DFT results

Ac4Ir3 (I-43d, no. 220) | PBEsol, quasi-harmonic to first order | orientationally averaged linear TEC α at room temperature (GGA-PBEsol) 12.5 ppm/°C | linear thermal expansivity α averaged from 300 K to 1000 K using the PBEsol functional 12.7 ppm/°C | PBEsol Grüneisen parameter γ at room temperature 1.80 | thermal pressure coefficient αK_T at room temperature (PBEsol) 2.72 MPa/K